{"compound": "KU(PO4)2", "space_group": "R-3", "method": "r2SCAN+U", "valence-band separation E_v1 − E_v2 within the VBM spin channel [eV]": 0.17, "energy separation between the spin-up and spin-down valence-band maxima [eV]": 0.18}
{"compound": "ZrPd8", "space_group": "I4/mmm", "method": "DFT-r2SCAN", "ρλ along the worst axis [×10⁻¹⁶ Ω m²]": 10.8}
{"compound": "La8Co2Ag3", "space_group": "C2/m", "method": "DFT-r2SCAN", "cobalt site moment [Bohr magnetons]": 0.07}
{"compound": "NaGaSiF6", "space_group": "P312", "method": "DFT-r2SCAN", "basal-plane hole effective mass [mₑ]": 2.1, "m_h* (∥ c) [mₑ]": 1.5}
{"compound": "MnSn3Se4", "space_group": "Cmmm", "method": "r2SCAN+rVV10", "number of electrons in occupied 3d states per Mn atom": 5.3, "Mn 3d-band center vs. E_F (occupied states) [eV]": -4.24, "number of electrons in occupied 5s states per Sn atom": 1.9, "Sn 5s-band center vs. E_F (occupied states) [eV]": -6.63, "number of electrons in occupied 5p states per Sn atom": 1.7, "number of electrons in occupied 4p states per Se atom": 4.6}
{"compound": "Ca4Mg4Fe3H22", "space_group": "P-43m", "method": "r2SCAN + SOC", "r²SCAN bandgap including SOC [eV]": 1.98}
{"compound": "ScCuAg", "space_group": "P4/nmm", "method": "DFT-r2SCAN", "remark": "metallic, and in good metals electrons carry most of the heat", "bulk-to-shear modulus ratio": 2.64, "longitudinal speed of sound [km/s]": 4.68, "transverse speed of sound [km/s]": 2.35, "average speed of sound [km/s]": 2.63, "θ_D [K]": 306, "glass limit of κ_lat [W m⁻¹ K⁻¹]": 0.80}
{"compound": "PdAu6Al2", "space_group": "C2/m", "method": "DFT-r2SCAN", "ρλ along the worst axis [×10⁻¹⁶ Ω m²]": 15.0}
{"compound": "Sc4NCl5", "space_group": "C2/m", "method": "DFT-r2SCAN", "d_NN(Sc–N) [Å]": 2.14, "d_NN(Sc–Cl) [Å]": 2.53}
{"compound": "C12H17IO3", "space_group": "P21", "method": "DFT-HSE06", "theoretical direct gap E_g^dir [eV]": 4.62, "theoretical energy gap including spin-orbit interaction [eV]": 4.51, "theoretical min. direct gap (incl. SOC) [eV]": 4.54}
{"compound": "Fe3Pt13", "space_group": "Amm2", "method": "DFT-r2SCAN", "density of states at the Fermi level [per eV per atom]": 0.78}
{"compound": "SrRhPuO6", "space_group": "P-31c", "method": "DFT-HSE06", "theoretical bandgap energy [eV]": 1.81}
{"compound": "Ti3FeB7", "space_group": "Cmcm", "method": "DFT-r2SCAN", "distance between nearest boron atoms [Å]": 1.68, "d_NN(Fe–B) [Å]": 2.10, "d_NN(Ti–B) [Å]": 2.32}
{"compound": "Ti4CN3", "space_group": "Pm-3m", "method": "DFT-r2SCAN", "free-carrier plasma energy without interband screening [eV]": 6.54, "lowest plasmon energy [eV]": 12.51, "LSPR quality factor −ε′/ε″ (λ = 633 nm)": 0.90, "solar absorptance of an opaque sample [%]": 37, "daylight transmittance of a 10 nm film [%]": 63, "avg. Im ε_inter for λ from 800 to 2500 nm": 11}
{"compound": "BaAl2As2O7", "space_group": "R32", "method": "DFT-r2SCAN", "shear modulus G [GPa]": 25.5, "modulus of elasticity in tension [GPa]": 68.2, "lateral contraction ratio ν": 0.34, "D_calc [g/cm³]": 3.83, "incompressibility K [GPa]": 66.5, "A_U": 1.6}
{"compound": "SrLa2Si6", "space_group": "P6/mmm", "method": "DFT-r2SCAN", "absorptive part of the interband relative permittivity at 0.5 eV": 75, "absorptive part of the interband relative permittivity at 0.75 eV": 47, "absorptive part of the interband relative permittivity at 1 eV": 37, "absorptive part of the interband relative permittivity at 1.25 eV": 33, "absorptive part of the interband relative permittivity at 1.5 eV": 19, "absorptive part of the interband relative permittivity at 2 eV": 9.8}
{"compound": "ErCu2Si2", "space_group": "I4/mmm", "method": "DFT-r2SCAN", "C_abs/V of a small sphere in water (400–700 nm) [μm²/μm³]": 15, "C_abs/V of a small sphere in water (700–1350 nm) [μm²/μm³]": 6.4}
{"compound": "Na3Cu3Sb2", "space_group": "R-3m", "method": "DFT-r2SCAN", "E_f [eV atom⁻¹]": -0.27}
{"compound": "AcCrO4Cl", "space_group": "C2/m", "method": "DFT-r2SCAN", "m_h* (∥ c) [mₑ]": 0.72}
{"compound": "TiRhPdSn", "space_group": "I-4m2", "method": "DFT-r2SCAN", "magnetic moment per atom [Bohr magnetons per atom]": 0.23}
{"compound": "SrAuZn", "space_group": "C2/m", "method": "DFT-r2SCAN", "DOS at the Fermi level (SOC included) [per eV per atom]": 0.48}
{"compound": "Ti6MoGa", "space_group": "P-6m2", "method": "DFT-r2SCAN", "real dielectric function ε_1(633 nm)": -5.3, "Im(ε) at 633 nm": 25}
{"compound": "Ni2SnGe", "space_group": "P-6m2", "method": "DFT-r2SCAN", "ρλ along the worst axis [×10⁻¹⁶ Ω m²]": 16.2}
{"compound": "Ba4Sb6O19", "space_group": "I23", "method": "r2SCAN + SOC", "VB split-off energy [eV]": 0.038, "spin splitting of the valence band [meV]": 1, "conduction-band spin splitting [meV]": 0.00}
{"compound": "Fe3O2(PO4)2", "space_group": "P21/c", "method": "r2SCAN+U", "magnetic moment per atom [Bohr magnetons per atom]": 0.00}
{"compound": "CaCu5-type lanthanum pentanickel", "measured": "bulk modulus 127 GPa (hexagonal)", "method": "DFT-r2SCAN", "bulk elastic modulus [GPa]": 147}
{"compound": "Ba2SrZn3", "space_group": "P4/mmm", "method": "DFT-r2SCAN", "size of the Sr NMR quadrupolar coupling C_Q [MHz]": 14.2, "maximum strontium nuclear quadrupole resonance (NQR) frequency [MHz]": 2.37}
{"compound": "CsPbMnCl6", "space_group": "P1", "method": "r2SCAN+U+rVV10", "formation energy relative to the convex hull [meV per atom]": 46, "D_calc [g/cm³]": 4.01, "ΔE_f with SOC [eV atom⁻¹]": -1.509}
{"compound": "Ti5CuSb3", "space_group": "P63/mcm", "method": "DFT-r2SCAN", "plasma frequency [eV]": 2.54, "√⟨v_F²⟩ [×10⁵ m/s]": 2.92, "electrical resistivity times electron MFP [×10⁻¹⁶ Ω m²]": 23.3, "ħω_p,min [eV]": 2.14, "Drude plasma energy (maximum over directions) [eV]": 3.19, "ρ_0λ along the best axis [×10⁻¹⁶ Ω m²]": 14.7}
{"compound": "Pa3Sb4", "space_group": "I-43d", "method": "r2SCAN+rVV10", "size of the spin moment per protactinium atom with spin-orbit interaction included [Bohr magnetons]": 0.73, "net μ_spin (SOC) [μB per formula unit]": 2.68}
{"compound": "NiPd6Cu", "space_group": "P4/mmm", "method": "DFT-r2SCAN", "absorptive part of the interband relative permittivity at 0.5 eV": 111, "absorptive part of the interband relative permittivity at 0.75 eV": 63, "absorptive part of the interband relative permittivity at 1 eV": 43, "absorptive part of the interband relative permittivity at 1.25 eV": 32, "absorptive part of the interband relative permittivity at 1.5 eV": 28, "absorptive part of the interband relative permittivity at 2 eV": 18}
{"compound": "Fe2Pd8In", "space_group": "C2/m", "method": "DFT-r2SCAN", "Fe 3d PDOS at E_F (states/eV/Fe atom)": 0.88, "Pd 4d PDOS at E_F (states/eV/Pd atom)": 0.31, "In 5s PDOS at E_F (states/eV/In atom)": 0.078, "In 5p PDOS at E_F (states/eV/In atom)": 0.36}